Simulation summary

DFT (r2SCAN) gives an O atom (bonded to 4 In; 2.96 Å from the defect) at interstitial H (charge +1; as a hydroxyl; nearest metals In at 2.6 Å, In at 2.6 Å, In at 2.6 Å, In at 2.7 Å and In at 2.8 Å) in amorphous-phase In2O3 (remark: such values missed their lab check; a learned potential made the glass) a ¹⁷O NMR quadrupolar coupling parameter C_Q of 2.23 MHz and a quadrupolar asymmetry parameter ηQ of 0.67. ωB97M-V//ωB97X-D3(BJ) predicts that the gas-phase protolysis TaH3Cp2 + PH3 → TaH3(PH2)Cp + CpH (remark: this method missed its lab check on transition metals' reaction enthalpies) has a ΔH_rxn at 298 K of 211.0 kJ mol⁻¹, a ΔGr at 1 bar and 100 °C of 192.7 kJ mol⁻¹, a ΔGr at 1 bar and 200 °C of 187.6 kJ mol⁻¹, a ΔGr at 1 bar and 300 °C of 182.5 kJ mol⁻¹ and a ΔGr at 1 bar and 400 °C of 177.4 kJ mol⁻¹. optB88-vdW//rev-vdW-DF2 gives the reaction Al(EtCp)(CH3)2* → Al(CH3)2* + (EtCp)* on Al/Ru-terminated RuAl(110) (remark: this method puts whole depositions too far uphill; an adsorbate's ring lies on the surface, and has nearly left its metal) a reaction energy for separately adsorbed reactants and products of -0.29 eV. DLPNO-CCSD(T)/CBS//B3LYP-D4 plus ωB97M-V/SMD solvation predicts that the aqueous reaction SiF3-NH2 + F⁻ (Si–N cleavage, SiN_x cluster model) (extra explicit waters: 3, etchant: 1 M, mechanism: associative) (remark: this method missed its lab check; the change with temperature is unreliable; ωB97M-V's Si-N barriers are far below those from measured etch rates) has a log10 of the Eyring rate constant per bond (s⁻¹) at 80 °C and 1 M etchant of 6.0. r2SCAN+rVV10 gives an interstitial H atom close to the interface of amorphous HfO2 with single-layer WSe2 (0.3 Å on the monolayer WSe2 side of interface 2, bonded to 1 oxygen at charge +1 but to 1 selenium at charge -1) (remark: one site in one model; a metastable level in HSE06; the same calculation in HSE06 missed its lab check) a trap energy above the valence band of 1L WSe2, 0/-1 transition of 1.04 eV. HSE06 on r2SCAN+rVV10 geometries gives a free-standing fluorite (Fm-3m) CeO2(100) slab with 6 cation layers (after adsorption of 3 HF per 29 Å² on each of the two surfaces) (remark: not checked against measurements; some molecules are loosely bound and turn easily; sensitive to the arrangement of H; the k-mesh can miss a band edge) an ionization energy averaged over both surfaces of 8.49 eV, an electron affinity averaged over both surfaces of 5.08 eV and a computed energy gap (counting any surface states) of 3.41 eV. r2SCAN+rVV10//rev-vdW-DF2 predicts that the reaction Sc(Me-amd)Cp2(g) + 3/2 SiH3N(CH3)2(g) → ScSi(s) + 27/4 C2H4(g) + 7/2 HCN(g) + 1/2 SiH4(g) (Me-amd: N,N'-dimethylacetamidinate) (remark: this method missed its lab check, putting depositions too far uphill) has an electronic energy change of the reaction, ΔE of 11.17 eV, a ΔG_rxn (200 °C, each gas at 1 bar) of 4.44 eV, a ΔG_rxn (300 °C, each gas at 1 bar) of 3.15 eV and a ΔG_rxn (400 °C, each gas at 1 bar) of 1.89 eV. RPBE//r2SCAN+rVV10 predicts that the reaction O-H* + Ti(OiPr)4 → O-Ti(OiPr)3* + iPrOH (first ligand exchange) on hydroxylated monoclinic ZrO2 (-111) with a bridging OH density of 4.5 nm⁻² (periodic cell with a 1.33 nm² cross section) (remark: r2SCAN+rVV10 missed its lab check on barriers) has an intrinsic activation energy (adsorbed state to transition state) of 0.67 eV, an ETS relative to the separated reactants of 0.90 eV, a reverse activation barrier Ea,r with respect to the adsorbed products of 0.14 eV and an overall barrier Eb (biggest climb from any state to a downstream state, up to and including desorption) of 0.90 eV. transition-state theory on r2SCAN+rVV10 gives the reaction Si-Si + HCl → Si-Cl + H-Si of one molecule with one Si-Si bond in a-SiOₓ (x = 1.5, Si44O66 model) (local geometry of one site picked for a low-lying saddle point: 2.38 Å bond from the attacked Si (bound to 3 O, 1 Si) to the leaving Si (bound to 2 O, 2 Si, angles to the bond 108°, 108° and 115°)) (remark: not checked against measurements; the glass is a bond-switching model; other bonds change too; the highest of 2 saddles; no tunnelling or back reaction) a log10 of the pre-exponential factor in s⁻¹ at 900 °C, including the zero-point contribution of 12.6. r2SCAN with HSE06 band edges gives Rh(In) in ordered In0.25Al0.75As (space group P-43m, No. 215) (ordered alloy, under the most favorable growth conditions for the defect, Δμ_Rh = -1.3 eV and Δμ_In = -0.56 eV relative to the elemental phases) (remark: not checked against measurements) an E_form at the VBM (q = +2) of 1.89 eV, an E_form at the VBM (q = +1) of 2.09 eV, an E_form at the VBM (q = 0) of 2.82 eV, an E_form at the VBM (q = -1) of 3.86 eV, an E_form at the VBM (q = -2) of 5.96 eV and a defect formation energy E^f for a mid-gap Fermi level of 2.78 eV. hybrid DFT (HSE06) gives a nearest-neighbor Mg(Hf)–V(O) pair in monoclinic HfO2 (space group P21/c, No. 14) (O sublattice position coordinated by 3 Hf atoms, mean separation 2.08 Å, total spin magnetization 0 μB (charge state +2), 1 μB (charge state +1)) (remark: one charge is never the lowest (negative U); the carrier changes its orbital on the way; one vibration describes it poorly; the host also self-traps holes; from an extrapolated curve; such barriers missed their lab check, and real ones can be far lower) a Marcus barrier height for hole trapping at the defect with charge +1 of 0.36 eV. r2SCAN+rVV10 gives monoclinic Hf0.5Zr0.5O2 (P21/c) (in-plane cell vectors of the polar phase's (011) plane scaled by -1% biaxial strain, own orientation of lowest energy, one special quasi-random Hf16Zr16O64 cell) an average Bader charge per O atom of -1.35 e. PBEsol + Landauer transport gives the (40-43) twin boundary in WC-type TaN (remark: the same calculation in r2SCAN missed its lab check on pure metals' clean boundaries; a lower structure may exist; sensitive to the cell, as the crystal has few channels) an AR of 70.3 fΩ m², an average probability of electron reflection of 74.7 % and an areal Landauer conductance of 0.01063 ×10¹⁵ S/m². HSE06 on r2SCAN geometries gives an O atom (bonded to 2 In and 1 Ga; to 2 In and 2 Ga without the defect; 2.08 Å from the defect) at interstitial H (charge +1; as a hydroxyl; nearest metals Ga at 2.4 Å, Ga at 2.5 Å, Ga at 2.9 Å, In at 3.0 Å and Ga at 3.1 Å) in amorphous In-Ga oxide (In:Ga = 1:5) (remark: such values missed their lab check; a learned potential made the glass; includes a lasting rearrangement of the glass) a ¹⁷O NMR quadrupolar coupling parameter C_Q of -3.60 MHz. HSE06-D3(BJ)//r2SCAN+rVV10 predicts that the reaction N2H4(g) → NH2* + NH2* (dissociative adsorption; NH2 goes to the In rest atom and NH2 to the In adatom) at an adatom and the nearest rest atom (bare In and bare In) on clean In-adatom InN(0001)-(2×2) surface (1.30 nm² slab cell) (remark: r2SCAN+rVV10 missed its lab check on barriers; a structure isn't fully relaxed; its electronic state is in doubt) has a ΔE‡ (from the adsorbed state) of 1.48 eV, a transition state energy with respect to the isolated reactants of -0.53 eV and a barrier for the reverse reaction of 3.08 eV. RPBE on r2SCAN geometries gives vacancy-mediated Ga diffusion in Ti2AlN (space group P63/mmc, No. 194) (on the Al sublattice, in a pair with one Al vacancy) (remark: not checked against measurements; activation energies built on it missed their lab check) an in-plane migration barrier, (001) plane of 0.70 eV and a highest saddle-point energy for solute jumps, relative to the most stable solute–vacancy pair of 0.61 eV.